HSE06 ΔSCF on r2SCAN+rVV10 geometries predicts that a surface As atom (bonded to 3 Ga, and to Si of the adsorbate; 0.3 Å below the adsorbate-free surface's top heavy atom) beside the adsorbed product of the step SiH3(NiPr2) → SiH3* + NiPr2* on bare GaAs(110) (coverage 0.74 per nm²) (remark: its lab check passed, but had no case like this; the product may have lower forms) has a ΔBE(As 3d5/2) vs. the substrate peak of 0.34 eV.

RPBE ΔSCF on r2SCAN+rVV10 geometries predicts that an As atom (bonded to 4 Ta of the surface) of reacted AsH3 (split into As (on Ta) and 3 × H (on Ta)) on bare Ta(110) surface (surface coverage 0.81 nm⁻²) (remark: not checked against measurements; other products may be lower) has a work-function-corrected As 3d5/2 binding energy shift vs. As with 3 bonded H neighbours in AsH3 vapour (Φ of the adsorbate-free surface added) of -4.42 eV.